Calculated properties

Calculations on an In atom (bonded to 6 O; 3.85 Å from the defect) at an O vacancy (charge +2; the missing O was bonded to 3 In and 1 Zn; nearest metals In at 2.2 Å, Zn at 2.3 Å, In at 2.4 Å, In at 2.6 Å and Ga at 3.1 Å) in InGaZnO4 (amorphous) with HSE06 on r2SCAN geometries (remark: such values missed their lab check, which had only other elements; a learned potential made the glass) yield a quadrupole coupling C_Q of ¹¹⁵In of 320 MHz.
Calculations on the reaction O-[C3H9Si]* + HfCp2Me2 → O-Hf(C5H5)2Me* + [C3H9Si]Me (HfCp2Me2 = bis(cyclopentadienyl)dimethylhafnium) at a full inhibitor layer of (dimethylamino)trimethylsilane (bound by SiMe3(NMe2) + H* → SiC3H9* + C2H7N; 2.8 per nm²), less one molecule per cell, on OH-terminated amorphous SiO2 (4.1 OH nm⁻²) (1.45 nm² surface unit cell) with r2SCAN+rVV10 (remark: not checked against measurements; one patch of a glass that a learned potential made; the slab has a lower form) yield a reaction energy (from the separated reactants to the adsorbed products) of -0.20 eV.
With RPBE//rev-vdW-DF2, we obtain for the CH3NCH* ⟶ CH2NCH* + H* dissociation on the mixed Ru/Si-terminated (110) facet of RuSi (CsCl type) an activation barrier from the adsorbed reactant of 1.67 eV.
With r2SCAN ΔSCF on r2SCAN+rVV10 geometries, we obtain for a Ga atom (in C4H10Ga; bonded to 2 C, and to 2 O of the surface) of the adsorbed product of the step O-H* + GaEt3 → O-GaEt2* + C2H6 on hydroxylated α-Al2O3(0001), with 15.3 bridging OH per nm² (coverage 0.73 per nm²) (remark: its lab check passed, but had no case like this; its calibration, in a metal, may not carry over; the product may have lower forms) a core-level Ga 2p3/2 binding energy (from the vacuum level of the adsorbate-free surface, calibrated to one measured line) of 1120.71 eV.
With CCSD(T)//ωB97X-D3(BJ), we obtain for gaseous GaF3(CO) (name: carbonyltrifluorogallium) (remark: not checked against measurements; DFT may falsely share the charge between the ion's pieces) an adiabatic ionization energy (the cation is in loosely held pieces) of 12.57 eV.
Calculations on the reaction Ir(CH3C(O)CC(CH3)O)(acac)* → Ir(acac)* + CH3C(O)CC(CH3)O* on Ir(211) (acac: acetylacetonate) with RPBE//rev-vdW-DF2 (remark: this method puts whole depositions too far uphill) yield a reaction energy (each species adsorbed separately) of -0.58 eV.
With rev-vdW-DF2, we obtain for the reaction Cu(P(CH3)3)(acac)* → Cu(acac)* + P(CH3)3* on Al-terminated θ-CuAl2(001) (acac: acetylacetonate) (remark: this method missed its lab check; a bond is so stretched that an adsorbate may be little more than its pieces; the barrier may be far too high, as the path may not begin at the reactant's lowest pose) an activation barrier from the adsorbed reactant of 0.67 eV.
With HSE06, we obtain for wurtzite AlN with hafnium substituted on 18.8% of cation sites and a compensating cation-vacancy concentration of 6.25% of cation sites (σ = 0, monodomain, single SQS configuration, Al36Hf9N48) (remark: not checked against measurements) a piezoelectric constant e33 of 2.89 C/m², a piezoelectric constant e31 of -0.43 C/m², a piezoelectric constant e15 of -0.30 C/m² and a piezoelectric constant e31,f of a clamped film of -1.84 C/m².
With RPBE//rev-vdW-DF2, we obtain for the CHCHCHCHCH adsorbate on Mo(110) (remark: the same calculation in rev-vdW-DF2 missed its lab check) a formation energy (against CH4(g) and H2(g)) of 4.87 eV.
Calculations on an inhibitor layer of methanethiol (bound by MeSH + OH* → CH3S* + H2O) on amorphous HfO2 with 6.7 OH per nm² (1.19 nm² cell, 0.8 molecules per nm²) with r2SCAN+rVV10 (remark: one patch of a glass that a learned potential made) yield a mean length of the S-Hf bonds to the surface of 2.68 Å, a mean Bader charge of a molecule's largest adsorbed fragment of -0.61 e and a change in the cell's dipole moment from the uninhibited surface (positive if its positive end points outward) of -0.10 e Å.
Calculations on gaseous GaH3(OH2)⁺ (doublet, cation of: aquatrihydridogallium) with ωB97X-D3(BJ) yield a zero-point energy of 1.152 eV, a lowest harmonic wavenumber of 210 cm-1 and a highest harmonic wavenumber of 3858 cm-1.
Calculations on Al[N(CH3)2]2 adsorbed on RuAl(100) terminated by a layer of Al atoms with optB88-vdW//rev-vdW-DF2 (remark: the same calculation in rev-vdW-DF2 missed its lab check) yield a formation energy (against Al(s), CH4(g), NH3(g) and H2(g)) of 1.21 eV.